Calculated properties

Q: What does rev-vdW-DF2 give for *Si₃H₈ decomposition to *SiH₃SiH₂ + *SiH₃ over the Si-terminated (101̄2) facet of TaSi₂ already covered by 7.9 Br adatoms per nm² (in-plane cell area 1.53 nm²) (remark: this method missed its lab check on clean surfaces' barriers; the layer has a lower arrangement that the search missed; the surface itself rearranges; the layer rearranges into a higher form than its reference, and a lower one may exist; may include a further rebuilding of the surface; only an estimate, as no saddle converged; it binds differently on the clean surface; the clean surface's value is doubtful)?
A: The coverage-induced shift of the transition-state energy from its clean-surface value, both relative to the gas phase is 3.42 eV.

Task: estimate the DFT-HSE06 result for the point defect Os_Zn in wurtzite ZnO in No. 186 (charge +1, spin 3/2, about Cs symmetry, nucleus: Zn with 4 O at 1.95 Å, 3.47 Å from the atom with the most spin, mean of 2 alike) (remark: the ground state is unsure; the isotropic part lacks core polarization).
Answer: isotropic hyperfine coupling constant of ⁶⁷Zn 5.69 MHz and Zn-67 anisotropic HFCC A_dip (A∥ = A_iso + 2A_dip) 0.49 MHz

Q: What does rev-vdW-DF2 give for the band of the bend of OH bonded to two Al (the 3rd highest in wavenumber of 3 such; one mode per cell) at the reacting site after the step O-H* + O-Hf(OH)3* → (O)2Hf(OH)2* + H2O (earlier: HfCl4 binds at O-H and loses Cl as HCl, then H2O replaces the grafted group's Cl with OH, releasing HCl (three times)) on OH-terminated α-Al₂O₃(0001) with 15.3 bridging OH nm⁻² (in-plane cell area of 1.4 nm²) (remark: such values missed their lab check in r2SCAN+rVV10; the product may have lower forms; less sure, as it couples to atoms that were held)?
A: The ω_harm is 881 cm⁻¹.

Q: What does r2SCAN+rVV10 give for an O atom (bonded to C, and to Si of the surface) of intact adsorbed Co2(CO)8 on bare CoSi2(111), ending in a Si-Co-Si trilayer (coverage 0.91 per nm²) (remark: at best metastable, as a reacted form is lower)?
A: The r(O-C) is 1.31 Å, the interatomic distance of the O-Si bond (adsorbate to substrate) is 1.78 Å and the height z (z = 0 at the top heavy atom of the adsorbate-free surface) is 1.6 Å.

Task: estimate the ωB97X-D3(BJ) result for the transition state of the gas-phase ligand exchange RhF6 + SiCl4 → RhClF5 + SiCl3F (quartet path, step 1 of 2).
Answer: length of the Rh–F bond that is cleaved in the reaction 2.02 Å, Rh–F Mayer BO (bond cleaved in the reaction) 0.39, length of the Si–Cl bond that is cleaved in the reaction 3.04 Å, Si–Cl Mayer BO (bond cleaved in the reaction) 0.16, r(Rh–Cl) for the bond made in the reaction 4.14 Å and MBO of the Rh–Cl bond that forms in the reaction 0.00

Q: What does LAK on r2SCAN geometries give for an O atom (bonded to 1 In and 2 Zn; 3.84 Å from the defect) at interstitial H (charge -1; as H on metal; nearest metals Zn at 1.6 Å, In at 1.8 Å, Zn at 2.4 Å, Zn at 2.9 Å and Zn at 3.1 Å) in amorphous In-Zn-O with In:Zn = 1:2 (remark: such values missed their lab check; a learned potential made the glass; usually not the lowest form at this charge)?
A: The ¹⁷O quadrupolar coupling constant C_Q is 5.10 MHz.

Task: estimate the DFT-PBEsol result for the band of the Si-H stretch of SiH bonded to two Ge and Si (one mode per cell) at the reacting site after the step SiH2* → SiH* + H* (bridging neighbouring atoms of two dimers in one row (Ge and Ge)) on otherwise clean Si(001)-2×1 (2.4 nm² cell) (remark: the product may have lower forms).
Answer: ⟨d⟩ of the stretching bonds 1.527 Å

Q: What does RPBE//rev-vdW-DF2 give for the dissociation of adsorbed Si₃H₈ into adsorbed SiH₃SiH₂ and SiH₃ on the Ni/Si-terminated NiSi(111) surface bearing 2.6 PF₃ per nm² (in-plane cell area 1.16 nm²) (remark: not checked against measurements; an adsorbed state may be short-lived)?
A: The reaction energy with each species adsorbed separately is -0.98 eV.

Task: estimate the DFT-HSE06 result for the point defect V_Zr in zircon-type ZrSiO₄ (charge -1, spin 1/2, about C1 symmetry, nucleus: Si with 4 O at 1.58 to 1.66 Å, 3.25 Å from the atom with the most spin) (remark: this charge is never the stable one; the state is in doubt; the isotropic part lacks core polarization).
Answer: Fermi-contact hyperfine coupling a for silicon-29 0.68 MHz and axial component b of the ²⁹Si hyperfine tensor (A∥ = a + 2b) -0.36 MHz

Task: estimate the DFT-HSE06 result for an As dangling bond (backed by two Ga and one As) with added OH near the interface of Al2O3 on As-terminated GaAs(001) (1.2 Å into the GaAs from interface 2, the lower As-terminated (001) face of GaAs against Al2O3) (remark: one site in one model; the site was built around H, so may be tight; a lower structure may be missing; the passivant also bonds to other atoms; a nearby site is lower; a lower state of another sort isn't counted; not checked against measurements).
Answer: free-radical OH binding energy (positive for binding), total charge -1 unchanged 2.07 eV

Task: estimate the DFT-r2SCAN result for a Ga atom (bonded to 5 O at 1.86 to 1.96 Å) in amorphous In-Ga oxide (In:Ga = 1:2) (defect-free, quenched sample 8) (remark: such values missed their lab check; a learned potential made the glass).
Answer: NQCC C_Q for Ga-71 16.8 MHz and quadrupolar asymmetry 0.36

Q: What does RPBE//r2SCAN+rVV10 give for the reaction C2H5* → C2H5(g) (desorption of a radical) at a surface Ga atom on otherwise uncovered (110) surface of GaAs (an adjacent As free of adsorbates, cell area 1.35 nm²) (remark: not checked against measurements)?
A: The ΔE_des is 0.71 eV.

Q: What does DFT-HSE06 give for the point defect Pd_Hf in CdI2-type HfS₂ (remark: less sure for a partly filled d or f shell; a lower state may be missing)?
A: The acceptor ionization energy (0/-) is 1.19 eV, the (0/-) CTL below the CBM is 0.67 eV, the (-/2-) CTL above the VBM is 1.55 eV and the (-/2-) CTL below the CBM is 0.32 eV.

Task: estimate the harmonic transition-state theory on r2SCAN+rVV10//rev-vdW-DF2 result for the reaction RhF5* → RhF4* + F* on Si-terminated MnP-type RhSi(011) (axes b < a < c) precovered with 7.6 F per nm² (1.58 nm² cell) (remark: the same calculation in rev-vdW-DF2 missed its lab check on clean surfaces' barriers; the surface itself rearranges; an adsorbed state may be short-lived; the layer rearranges into a higher form than its reference, and a lower one may exist; the search may have missed a lower arrangement of the layer).
Answer: log10 of the reverse rate constant in s⁻¹ at 300 °C, per site at unit coverages -19.6

Q: What does RPBE on r2SCAN geometries give for the point defect K_Mo in MoN in No. 62 (chemical potentials bounded by the elemental phases or spontaneous vacancy formation, competing compounds not considered) (remark: not checked against measurements; the perfect host can distort, which makes this less sure)?
A: The K impurity formation energy in the Mo-rich limit, referenced to bulk K is 4.27 eV and the K impurity formation energy in the N-rich limit, referenced to bulk K is 3.83 eV.

Q: What does r2SCAN+rVV10 give for the reaction Ga* + F* + SiBr4(g) → GaBr* + SiFBr3(g) at the added Ga atom (originally bonded to 6 F) on GaF₃(011̄2) + 1 GaF₃ unit (surface area of 2.01 nm² per cell) (remark: not checked against measurements)?
A: The reaction energy ΔE for taking up the ligand is -0.98 eV.